Simulation summary

wurtzite-type Al0.83Sc0.17N with gallium substituted on 33.3% of the cation sites, stress-free, Al24Ga16Sc8N48 SQS supercell, one configuration, monodomain by DFT (r2SCAN) (remark: the same calculation in r2SCAN+rVV10 missed its lab check) => d33 7.2 pm/V, d31 -3.0 pm/V, d15 -2.9 pm/V, clamped-film piezoelectric coefficient d33,f along c 4.92 pm/V
Mg-Ge co-doped wurtzite AlN with 12.5% Mg and 12.5% Ge on the cation sites, stress-free, Al36Mg6Ge6N48 SQS supercell, one configuration, monodomain by DFT (PBEsol) (remark: the same calculation in r2SCAN+rVV10 missed its lab check) => d33 6.2 pm/V, d31 -2.6 pm/V, d15 -3.5 pm/V, clamped-film piezoelectric coefficient d33,f along c 4.56 pm/V
polar o-HfO2 with 3.12% of the cations replaced by Ba and 1.56% of the O sites left vacant as compensation, cell and ions relaxed to zero stress, single Hf31BaO63 SQS cell, single-domain state, 1 along the long axis, 3 along P measured from the fluorite phase by DFT (PBEsol) (remark: not checked against measurements) => d33 -2.0 pm/V, d31 -2.6 pm/V, d32 -2.7 pm/V, d15 -2.9 pm/V, d24 6.7 pm/V, clamped-film piezoelectric coefficient d33,f along c -3.71 pm/V
polar orthorhombic (Pca21) HfO2 with Sn on 18.8% of the cation sites, stress-free, one quasi-random Hf26Sn6O64 cell, single domain, axis 1 the long one and 3 along the polarization as counted from fluorite by DFT (LDA) (remark: not checked against measurements; uncertain, as one strain is very soft) => d33 -3.6 pm/V, d31 -5.7 pm/V, d32 -0.9 pm/V, d15 -4.2 pm/V, d24 4.8 pm/V
polar orthorhombic Hf0.5Zr0.5O2 (space group Pca2_1) with 3.12% of the cations replaced by In and 3.12% by Ta, cell and ions relaxed to zero stress, single Hf15Zr15InTaO64 SQS cell, single-domain state, 1 along the long axis, 3 along P measured from the fluorite phase by DFT (PBEsol) (remark: not checked against measurements) => d33 -2.2 pm/V, d31 -3.1 pm/V, d32 -2.2 pm/V, d15 -3.0 pm/V, d24 8.4 pm/V, clamped-film piezoelectric coefficient d33,f along c -3.90 pm/V
polar orthorhombic (Pca21) ZrO2 with Sn on 25% of the cation sites, stress-free, one quasi-random Zr24Sn8O64 cell, single domain, axis 1 the long one and 3 along the polarization as counted from fluorite by r²SCAN+rVV10 (remark: not checked against measurements; uncertain, as one strain is very soft) => d33 -9.5 pm/V, d31 -32.2 pm/V, d32 -0.7 pm/V, d15 -14.5 pm/V, d24 3.5 pm/V
polar orthorhombic (Pca21) Hf0.5Zr0.5O2 with Sc on 3.12% of the cation sites and P on 3.12% of the cation sites, stress-free, one quasi-random Hf15Zr15ScPO64 cell, single domain, axis 1 the long one and 3 along the polarization as counted from fluorite by hybrid DFT (HSE06) (remark: not checked against measurements) => d33 -1.2 pm/V, d31 -5.5 pm/V, d32 -2.2 pm/V, d15 -4.2 pm/V, d24 6.3 pm/V, clamped-film piezoelectric coefficient d33,f along c -3.42 pm/V
wurtzite-type Ga0.75Sc0.25N with yttrium substituted on 16.7% of the cation sites, stress-free, Ga28Sc12Y8N48 SQS supercell, one configuration, monodomain by DFT (r2SCAN) (remark: the same calculation in r2SCAN+rVV10 missed its lab check) => d33 22.5 pm/V, d31 -8.6 pm/V, d15 -3.7 pm/V, clamped-film piezoelectric coefficient d33,f along c 11.65 pm/V